DFT results

Formula & Symmetry & Case & Functional & Remark & Result \\
\hline
HfZr2Ag & P4/mmm & +2% biaxial strain in the (110) plane, other dimensions held & DFT-r2SCAN & - & density of states within about 0.2 eV of the Fermi energy 0.838 states/eV per atom; Fermi-surface average of v_F 2.687 10⁵ m/s; strain energy E_s 11.79 meV/atom; mean biaxial stress (tension positive) 4.293 GPa \\
orthorhombic BaIr & Pnma & - & OFR2 & - & density of states within about 0.2 eV of the Fermi energy 0.428 states/eV per atom; ΔE relative to R-3m 13.72 meV/atom \\
orthorhombic Ag2Cu4Pt & Imm2 & - & DFT-PBEsol & - & formation enthalpy 0.0 eV/atom \\
orthorhombic YScTi2V2Ir4 & C222 & -3% (001) biaxial strain & HISS & - & density of states within about 0.2 eV of the Fermi energy 0.394 states/eV per atom; strain energy E_s 29.74 meV/atom; mean biaxial stress (tension positive) -8.904 GPa \\
rhombohedral NaHoO2 & R-3m & - & TASK & - & maximum local spin moment 3.863 Bohr magnetons \\
tetragonal ordered Mo0.5W0.5O3 & P4mm & - & DFT-PBEsol & - & formation enthalpy -2.1 eV/atom \\
WTi4 & C2/m & - & DFT-r2SCAN & - & mean atomic volume 17 Å³/atom \\
LuNi5 & P6/mmm & +3% uniaxial strain along [0001] & DFT-HSE06 & doubtful & strain energy E_s 7.982 meV/atom; uniaxial stress (tension positive) 6.155 GPa \\